Within DFT (r2SCAN), H interstitial in amorphous In-Sn-Zn-O (In:Sn:Zn = 4:1:1) (arithmetic mean over O sites with 3-fold coordination by In) (remark: a learned potential made the glass; not checked against measurements) is found to have an energy relative to the average O site (charge +1) of -0.35 eV.